Relaxed structures from a DFT study of AlH2 adsorbed on Al-terminated Al3Ta(110) precovered with 17.9 Ta per nm²

They can include metastable forms and reference structures, such as a clean host or a free molecule. Learned potentials proposed many of the starting structures, and made any amorphous part.

A slab (Al67H2Ta43), relaxed in rev-vdW-DF2 with the first 48 atoms held:
112
Lattice="10.8783 0 0 -2.7196 12.8247 0 0 0 25" pbc="T T F"
Al 1.36 2.138 6
Al 4.079 2.138 6
Al 6.799 2.138 6
Al 9.518 2.138 6
Al -1.36 6.412 6
Al 1.36 6.412 6
Al 4.079 6.412 6
Al 6.799 6.412 6
Al -1.36 10.687 6
Al 1.36 10.687 6
Al 4.079 10.687 6
Al 6.799 10.687 6
Al 0 0 7.36
Ta 2.72 0 7.36
Al 5.439 0 7.36
Ta 8.159 0 7.36
Ta 0 4.275 7.36
Al 2.72 4.275 7.36
Ta 5.439 4.275 7.36
Al 8.159 4.275 7.36
Al 0 8.55 7.36
Ta 2.72 8.55 7.36
Al 5.439 8.55 7.36
Ta 8.159 8.55 7.36
Al 1.36 2.138 8.72
Al 4.079 2.138 8.72
Al 6.799 2.138 8.72
Al 9.518 2.138 8.72
Al -1.36 6.412 8.72
Al 1.36 6.412 8.72
Al 4.079 6.412 8.72
Al 6.799 6.412 8.72
Al -1.36 10.687 8.72
Al 1.36 10.687 8.72
Al 4.079 10.687 8.72
Al 6.799 10.687 8.72
Ta 0 0 10.079
Al 2.72 0 10.079
Ta 5.439 0 10.079
Al 8.159 0 10.079
Al 0 4.275 10.079
Ta 2.72 4.275 10.079
Al 5.439 4.275 10.079
Ta 8.159 4.275 10.079
Ta 0 8.55 10.079
Al 2.72 8.55 10.079
Ta 5.439 8.55 10.079
Al 8.159 8.55 10.079
Al -1.36 6.411 11.442
Al 1.359 6.421 11.42
Al 4.079 6.41 11.432
Al -1.361 10.683 11.435
Al 1.358 10.687 11.444
Al 4.084 10.693 11.45
Al 6.803 10.69 11.447
Al 1.361 2.135 11.529
Al 4.066 2.131 11.458
Al 6.799 2.14 11.463
Al 9.53 2.147 11.457
Al 6.795 6.402 11.455
Al 0.011 0.029 12.777
Al 5.433 0.009 12.786
Ta 8.174 0.01 12.82
Al 2.706 4.249 12.761
Ta 0.008 4.315 12.783
Ta 5.422 4.268 12.819
Al 8.161 4.263 12.813
Ta 8.151 8.537 12.787
Al -0.001 8.554 12.766
Ta 2.73 8.559 12.77
Al 5.443 8.556 12.781
Ta -0.01 12.783 12.797
Al 1.365 6.482 14.136
Al 3.998 2.118 14.195
Al 6.794 2.152 14.245
Al 9.609 2.171 14.202
Al 6.803 6.394 14.233
Al 4.127 6.458 14.156
Al 9.467 6.451 14.176
Al -1.376 10.633 14.178
Al 1.394 10.638 14.193
Al 4.1 10.678 14.22
Al 6.77 10.655 14.192
Al 1.361 2.161 15.154
Ta 2.734 4.477 15.437
Ta -0.031 8.534 15.493
Ta 5.449 8.546 15.502
Ta 8.146 12.69 15.472
Ta 2.784 12.814 15.496
Ta 8.126 4.241 15.555
Ta -0.04 4.512 15.6
Ta 2.762 8.492 15.649
Ta 0.024 12.618 15.636
Ta 8.172 0.092 15.703
Ta 5.469 4.283 15.736
Ta 8.114 8.56 15.685
Ta 9.904 2.089 16.944
Ta 3.659 2.354 16.893
Ta 6.796 10.736 17.036
Ta 6.565 1.918 17.146
Ta 4.055 6.37 17.056
Ta 6.832 6.364 17.076
Ta -1.378 6.496 17.084
Ta 1.332 6.595 17.135
Ta 1.372 10.492 17.142
Ta -1.364 10.553 17.12
Ta 4.013 10.713 17.072
Ta 1.259 3.573 17.736
Ta 1.507 0.833 17.769
Al 4.573 0.171 18.177
H 2.749 10.452 18.538
H 6.018 1.039 18.812

A slab (Al67H2Ta43), relaxed in rev-vdW-DF2 with the first 48 atoms held:
112
Lattice="10.8783 0 0 -2.7196 12.8247 0 0 0 25" pbc="T T F"
Al 1.36 2.138 6
Al 4.079 2.138 6
Al 6.799 2.138 6
Al 9.518 2.138 6
Al -1.36 6.412 6
Al 1.36 6.412 6
Al 4.079 6.412 6
Al 6.799 6.412 6
Al -1.36 10.687 6
Al 1.36 10.687 6
Al 4.079 10.687 6
Al 6.799 10.687 6
Al 0 0 7.36
Ta 2.72 0 7.36
Al 5.439 0 7.36
Ta 8.159 0 7.36
Ta 0 4.275 7.36
Al 2.72 4.275 7.36
Ta 5.439 4.275 7.36
Al 8.159 4.275 7.36
Al 0 8.55 7.36
Ta 2.72 8.55 7.36
Al 5.439 8.55 7.36
Ta 8.159 8.55 7.36
Al 1.36 2.138 8.72
Al 4.079 2.138 8.72
Al 6.799 2.138 8.72
Al 9.518 2.138 8.72
Al -1.36 6.412 8.72
Al 1.36 6.412 8.72
Al 4.079 6.412 8.72
Al 6.799 6.412 8.72
Al -1.36 10.687 8.72
Al 1.36 10.687 8.72
Al 4.079 10.687 8.72
Al 6.799 10.687 8.72
Ta 0 0 10.079
Al 2.72 0 10.079
Ta 5.439 0 10.079
Al 8.159 0 10.079
Al 0 4.275 10.079
Ta 2.72 4.275 10.079
Al 5.439 4.275 10.079
Ta 8.159 4.275 10.079
Ta 0 8.55 10.079
Al 2.72 8.55 10.079
Ta 5.439 8.55 10.079
Al 8.159 8.55 10.079
Al -1.357 6.409 11.446
Al 1.36 6.42 11.429
Al 4.077 6.412 11.441
Al -1.359 10.679 11.436
Al 1.356 10.688 11.447
Al 4.079 10.69 11.449
Al 6.803 10.683 11.434
Al 1.361 2.135 11.53
Al 4.066 2.126 11.461
Al 6.796 2.142 11.451
Al 9.531 2.153 11.451
Al 6.795 6.404 11.459
Al 0.005 0.021 12.767
Al 5.431 0.007 12.79
Ta 8.171 0.013 12.768
Al 2.71 4.242 12.768
Ta 0.015 4.317 12.805
Ta 5.421 4.265 12.819
Al 8.163 4.271 12.808
Al -0.002 8.549 12.768
Ta 8.151 8.534 12.782
Ta 2.727 8.567 12.781
Al 5.44 8.553 12.792
Ta -0.014 12.785 12.803
Al 3.997 2.108 14.208
Al 6.78 2.151 14.204
Al 9.615 2.166 14.185
Al 6.805 6.391 14.243
Al 9.476 6.441 14.186
Al 1.407 6.486 14.159
Al 4.128 6.47 14.182
Al -1.385 10.62 14.177
Al 1.393 10.646 14.191
Al 4.094 10.695 14.225
Al 6.77 10.654 14.172
Al 1.372 2.151 15.161
Ta 2.792 4.428 15.443
Ta 5.455 0.011 15.512
Ta 8.133 4.214 15.538
Ta 0.013 8.532 15.492
Ta 5.462 8.561 15.52
Ta 8.128 12.695 15.451
Ta 8.141 0.106 15.611
Ta 0.025 4.551 15.637
Ta -0.005 12.597 15.645
Ta 5.465 4.247 15.724
Ta 2.774 8.569 15.7
Ta 8.135 8.562 15.69
Ta 3.721 2.166 16.947
Ta 9.957 2.101 16.966
Ta 6.675 2.001 17.09
Ta 6.847 6.341 17.067
Ta 4.049 6.355 17.056
Ta -1.376 6.506 17.077
Ta 1.391 6.591 17.149
Ta -1.337 10.507 17.121
Ta 1.38 10.522 17.07
Ta 4.136 10.845 17.086
Ta 6.806 10.761 17.057
Ta 1.404 3.553 17.712
Ta 1.362 0.798 17.759
Al 8.392 0.151 18.387
H 9.857 1.199 18.703
H 7.172 1.33 18.873

A slab (Al67H2Ta43), relaxed in rev-vdW-DF2 with the first 48 atoms held:
112
Lattice="10.8783 0 0 -2.7196 12.8247 0 0 0 25" pbc="T T F"
Al 1.36 2.138 6
Al 4.079 2.138 6
Al 6.799 2.138 6
Al 9.518 2.138 6
Al -1.36 6.412 6
Al 1.36 6.412 6
Al 4.079 6.412 6
Al 6.799 6.412 6
Al -1.36 10.687 6
Al 1.36 10.687 6
Al 4.079 10.687 6
Al 6.799 10.687 6
Al 0 0 7.36
Ta 2.72 0 7.36
Al 5.439 0 7.36
Ta 8.159 0 7.36
Ta 0 4.275 7.36
Al 2.72 4.275 7.36
Ta 5.439 4.275 7.36
Al 8.159 4.275 7.36
Al 0 8.55 7.36
Ta 2.72 8.55 7.36
Al 5.439 8.55 7.36
Ta 8.159 8.55 7.36
Al 1.36 2.138 8.72
Al 4.079 2.138 8.72
Al 6.799 2.138 8.72
Al 9.518 2.138 8.72
Al -1.36 6.412 8.72
Al 1.36 6.412 8.72
Al 4.079 6.412 8.72
Al 6.799 6.412 8.72
Al -1.36 10.687 8.72
Al 1.36 10.687 8.72
Al 4.079 10.687 8.72
Al 6.799 10.687 8.72
Ta 0 0 10.079
Al 2.72 0 10.079
Ta 5.439 0 10.079
Al 8.159 0 10.079
Al 0 4.275 10.079
Ta 2.72 4.275 10.079
Al 5.439 4.275 10.079
Ta 8.159 4.275 10.079
Ta 0 8.55 10.079
Al 2.72 8.55 10.079
Ta 5.439 8.55 10.079
Al 8.159 8.55 10.079
Al 9.529 2.149 11.444
Al -1.357 6.413 11.439
Al 1.361 6.42 11.423
Al 4.079 6.407 11.442
Al -1.356 10.679 11.434
Al 1.359 10.692 11.449
Al 4.079 10.692 11.448
Al 6.803 10.682 11.433
Al 1.359 2.134 11.532
Al 4.066 2.127 11.465
Al 6.795 2.142 11.46
Al 6.796 6.403 11.461
Al 0.004 0.008 12.764
Al 5.432 0.017 12.8
Ta 8.168 0.004 12.774
Al 2.709 4.239 12.778
Ta 0.01 4.325 12.785
Ta 5.424 4.258 12.835
Al 8.163 4.269 12.804
Al 5.443 8.55 12.786
Ta 8.155 8.54 12.785
Al 0.003 8.557 12.764
Ta 2.73 8.567 12.777
Ta -0.012 12.789 12.803
Al 9.619 2.153 14.149
Al 1.428 6.488 14.145
Al 4.009 2.112 14.22
Al 6.803 2.144 14.234
Al 6.809 6.391 14.248
Al 4.145 6.458 14.18
Al 9.479 6.455 14.17
Al -1.374 10.621 14.179
Al 1.392 10.653 14.198
Al 4.088 10.693 14.225
Al 6.772 10.652 14.176
Al 1.374 2.17 15.153
Ta 8.147 12.695 15.449
Ta 5.454 0.025 15.534
Ta 8.161 4.254 15.532
Ta 2.834 4.423 15.46
Ta 0.015 8.523 15.485
Ta 5.457 8.555 15.508
Ta 8.151 0.058 15.632
Ta 0.058 4.582 15.598
Ta -0.011 12.621 15.649
Ta 2.777 8.564 15.683
Ta 8.14 8.591 15.692
Ta 5.5 4.202 15.774
Ta 9.926 2.224 16.867
Ta 3.709 2.145 16.968
Ta 4.081 6.367 17.044
Ta 6.864 6.356 17.072
Ta -1.363 6.495 17.07
Ta -1.341 10.538 17.13
Ta 1.366 10.527 17.051
Ta 6.794 10.719 17.118
Ta 4.123 10.758 17.088
Ta 6.8 1.926 17.154
Ta 1.401 6.596 17.15
Ta 1.244 0.833 17.737
Ta 1.396 3.58 17.718
Al 8.736 0.302 18.367
H 5.445 10.711 18.553
H 7.171 1.057 18.877

A slab (Al67H2Ta43), relaxed in rev-vdW-DF2 with the first 48 atoms held:
112
Lattice="10.8783 0 0 -2.7196 12.8247 0 0 0 25" pbc="T T F"
Al 1.36 2.138 6
Al 4.079 2.138 6
Al 6.799 2.138 6
Al 9.518 2.138 6
Al -1.36 6.412 6
Al 1.36 6.412 6
Al 4.079 6.412 6
Al 6.799 6.412 6
Al -1.36 10.687 6
Al 1.36 10.687 6
Al 4.079 10.687 6
Al 6.799 10.687 6
Al 0 0 7.36
Ta 2.72 0 7.36
Al 5.439 0 7.36
Ta 8.159 0 7.36
Ta 0 4.275 7.36
Al 2.72 4.275 7.36
Ta 5.439 4.275 7.36
Al 8.159 4.275 7.36
Al 0 8.55 7.36
Ta 2.72 8.55 7.36
Al 5.439 8.55 7.36
Ta 8.159 8.55 7.36
Al 1.36 2.138 8.72
Al 4.079 2.138 8.72
Al 6.799 2.138 8.72
Al 9.518 2.138 8.72
Al -1.36 6.412 8.72
Al 1.36 6.412 8.72
Al 4.079 6.412 8.72
Al 6.799 6.412 8.72
Al -1.36 10.687 8.72
Al 1.36 10.687 8.72
Al 4.079 10.687 8.72
Al 6.799 10.687 8.72
Ta 0 0 10.079
Al 2.72 0 10.079
Ta 5.439 0 10.079
Al 8.159 0 10.079
Al 0 4.275 10.079
Ta 2.72 4.275 10.079
Al 5.439 4.275 10.079
Ta 8.159 4.275 10.079
Ta 0 8.55 10.079
Al 2.72 8.55 10.079
Ta 5.439 8.55 10.079
Al 8.159 8.55 10.079
Al 6.799 2.137 11.449
Al -1.358 6.412 11.445
Al 1.36 6.421 11.432
Al 4.076 6.41 11.442
Al -1.359 10.677 11.431
Al 1.358 10.687 11.449
Al 6.801 10.689 11.437
Al 1.359 2.139 11.529
Al 4.067 2.128 11.456
Al 9.53 2.147 11.456
Al 6.795 6.404 11.456
Al 4.082 10.695 11.454
Al 0.012 0.022 12.773
Al 5.434 0.006 12.798
Ta 8.177 0.013 12.81
Ta 0.006 4.315 12.783
Al 2.706 4.251 12.776
Ta 5.421 4.262 12.813
Al 8.163 4.269 12.796
Al 5.438 8.549 12.78
Ta 8.149 8.536 12.774
Al 0 8.55 12.779
Ta 2.728 8.565 12.78
Ta -0.009 12.782 12.791
Al 3.987 2.11 14.188
Al 6.808 2.139 14.191
Al 9.621 2.164 14.189
Al 6.79 6.399 14.239
Al 9.478 6.448 14.187
Al 1.389 6.476 14.171
Al 4.121 6.458 14.186
Al -1.38 10.619 14.166
Al 1.399 10.642 14.203
Al 6.76 10.65 14.172
Al 4.086 10.706 14.234
Al 1.367 2.134 15.155
Ta 5.494 0.056 15.518
Ta 8.119 4.231 15.515
Ta 2.784 4.415 15.47
Ta 0 8.535 15.544
Ta 5.438 8.562 15.484
Ta 8.109 12.678 15.463
Ta -0.003 4.489 15.604
Ta 0.012 12.599 15.614
Ta 8.153 0.088 15.707
Ta 5.461 4.167 15.714
Ta 2.755 8.548 15.682
Ta 8.119 8.588 15.667
Ta 3.713 2.14 16.939
Ta 9.915 2.126 16.937
Ta 6.815 2.14 17.043
Ta 6.813 6.347 17.047
Ta 6.785 10.712 17.041
Ta 4.04 10.785 17.045
Ta 4.106 6.376 17.051
Ta 9.459 6.509 17.092
Ta 1.339 10.619 17.114
Ta 1.437 6.558 17.191
Ta -1.359 10.573 17.171
Ta 1.374 0.776 17.72
Ta 1.385 3.517 17.71
Al -0.042 8.508 18.513
H -1.226 7.241 18.895
H 1.279 7.411 18.934

A slab (Al67H2Ta43), relaxed in rev-vdW-DF2 with the first 48 atoms held:
112
Lattice="10.8783 0 0 -2.7196 12.8247 0 0 0 25" pbc="T T F"
Al 1.36 2.138 6
Al 4.079 2.138 6
Al 6.799 2.138 6
Al 9.518 2.138 6
Al -1.36 6.412 6
Al 1.36 6.412 6
Al 4.079 6.412 6
Al 6.799 6.412 6
Al -1.36 10.687 6
Al 1.36 10.687 6
Al 4.079 10.687 6
Al 6.799 10.687 6
Al 0 0 7.36
Ta 2.72 0 7.36
Al 5.439 0 7.36
Ta 8.159 0 7.36
Ta 0 4.275 7.36
Al 2.72 4.275 7.36
Ta 5.439 4.275 7.36
Al 8.159 4.275 7.36
Al 0 8.55 7.36
Ta 2.72 8.55 7.36
Al 5.439 8.55 7.36
Ta 8.159 8.55 7.36
Al 1.36 2.138 8.72
Al 4.079 2.138 8.72
Al 6.799 2.138 8.72
Al 9.518 2.138 8.72
Al -1.36 6.412 8.72
Al 1.36 6.412 8.72
Al 4.079 6.412 8.72
Al 6.799 6.412 8.72
Al -1.36 10.687 8.72
Al 1.36 10.687 8.72
Al 4.079 10.687 8.72
Al 6.799 10.687 8.72
Ta 0 0 10.079
Al 2.72 0 10.079
Ta 5.439 0 10.079
Al 8.159 0 10.079
Al 0 4.275 10.079
Ta 2.72 4.275 10.079
Al 5.439 4.275 10.079
Ta 8.159 4.275 10.079
Ta 0 8.55 10.079
Al 2.72 8.55 10.079
Ta 5.439 8.55 10.079
Al 8.159 8.55 10.079
Al 6.798 2.142 11.45
Al -1.358 6.411 11.438
Al 1.362 6.42 11.428
Al 4.077 6.41 11.443
Al -1.358 10.678 11.435
Al 1.358 10.684 11.45
Al 6.802 10.685 11.44
Al 1.359 2.137 11.528
Al 4.067 2.13 11.465
Al 9.53 2.148 11.454
Al 6.797 6.404 11.455
Al 4.082 10.69 11.453
Al 0.011 0.011 12.769
Ta 8.173 0.016 12.807
Al 2.708 4.24 12.786
Ta 0.007 4.319 12.78
Ta 5.424 4.266 12.813
Al 8.165 4.271 12.798
Al 0 8.549 12.769
Ta 8.15 8.529 12.78
Ta 2.73 8.562 12.791
Al 5.442 8.551 12.789
Ta -0.008 12.789 12.794
Al 2.711 12.823 12.777
Al 4 2.112 14.222
Al 6.807 2.156 14.198
Al 9.636 2.177 14.185
Al 6.8 6.39 14.234
Al 9.48 6.441 14.169
Al 1.399 6.482 14.155
Al 4.125 6.466 14.181
Al -1.372 10.62 14.181
Al 1.4 10.641 14.204
Al 6.775 10.645 14.181
Al 4.103 10.688 14.229
Al 1.384 2.153 15.165
Ta 5.517 0.023 15.484
Ta 8.144 4.245 15.532
Ta 2.78 4.444 15.482
Ta -0.012 8.504 15.489
Ta 5.459 8.547 15.515
Ta 8.145 12.691 15.451
Ta 0.015 4.516 15.594
Ta 0.026 12.626 15.626
Ta 8.186 0.128 15.666
Ta 5.476 4.228 15.71
Ta 2.76 8.546 15.71
Ta 8.119 8.53 15.687
Ta 9.924 2.139 16.926
Ta 3.733 2.164 17.007
Ta 6.764 10.722 17.027
Ta 6.697 2.068 17.061
Ta 6.844 6.32 17.075
Ta 4.083 6.378 17.06
Ta -1.36 6.473 17.075
Ta -1.425 10.518 17.105
Ta 1.256 10.599 17.102
Ta 4.032 10.9 17.095
Ta 1.385 6.586 17.152
Ta 1.39 0.789 17.739
Ta 1.364 3.53 17.725
Al 5.083 0.034 18.313
H 1.294 11.545 18.838
H 3.751 11.79 18.802
